Simulation summary

Crystal & System & Theory & Remark & r(Ir···P) of the scissile bond in the transition structure [Å] & ν‡ (magnitude of the imaginary frequency, fixed slab) [cm^-1] & net Bader charge of the adsorbate at the transition state [e] & ZPE difference between transition state and initial state [eV] \\
\hline
IrH(PF$_{3}$)$_{4}$* dissociation into IrH(PF$_{3}$)$_{3}$* and PF$_{3}$* on O-precovered Ir(111) (5.0 O/nm²) & slab cell with a surface area of 1.61 nm² & rev-vdW-DF2 & the saddle is mainly another motion than the bond's breaking & 2.51 & 65 & 0.10 & -0.03 \\